Within optB88-vdW, Ta4NbVN6 in P-6, No. 174 (remark: doubtful: it includes the strain energy of another functional's geometry) is found to have a mixing energy relative to Ta2VN3 and Ta2NbN3 in the P-6 structure of -0.839 meV/atom.